Task: estimate the DFT (r2SCAN) result for NiZn6 [Cmcm].
Answer: field gradient Vzz (Ni) -0.67 ×10²¹ V/m², field gradient's asymmetry (Ni) 0.14, quadrupole coupling size (Ni) 2.63 MHz and highest NQR line (Ni) 1.32 MHz